Simulation summary

B2 iron monoaluminide; r2SCANh (remark: in its own antiferromagnetic order); magnetic moment: 0.0 μB per atom